Simulation summary

triclinic Cu4Cd2Si2Te5S3 [P1]; PBEsol; heat of formation -0.2 eV per atom
YPt2Cu [P4/mmm], neutral Y-on-Pt antisite, 32-atom cell, from the pure elements; SG4 (remark: doubtful: it includes the strain energy of another functional's geometry); E_form 2.1 eV